{"formula": "Ga2TeSe", "sg": "R-3m", "xc": "DFT (PBEsol)", "C13 [GPa]": 49.35, "C33 [GPa]": 83.95, "C44 [GPa]": 27.41, "unscreened plasma energy in the basal plane [eV]": 7.501, "c-axis Drude plasma frequency [eV]": 7.313, "(ρλ)_ab [10⁻¹⁶ Ω m²]": 9.842}